Simulation summary

hexagonal NiGe (P6₃/mmc) by PBEsol => reflectance at 589 nm 57.84 %, n(589 nm) 2.565, extinction coefficient at 589 nm 3.410, n(193 nm) 1.217, extinction coefficient at 193 nm 2.323
monoclinic Ca₅B₃O₉F (Cm), applied [100]–[010] shear of +2.25% by PBEsol => m_e* 0.57 m0